orthorhombic PtNi6CuAl8 [Pmmm], uniaxial strain ε = -1% along [001]
functional: PET-OMat-S (machine-learned potential)
volume per atom: 12.5 Å³/atom

tetragonal Hf2ZrNb2N5 [I4mm]
functional: PET-OMAD-S (machine-learned potential)
volume per atom: 11.1 Å³/atom

Ni6PbSb [P4/mmm]
functional: MACE-MPA-0 (machine-learned potential)
volume per atom: 13.3 Å³/atom

orthorhombic Fe6CoNi [Amm2], (001)-plane biaxial strain: -0.5%
functional: DFT (PBEsol)
volume per atom: 10.9 Å³/atom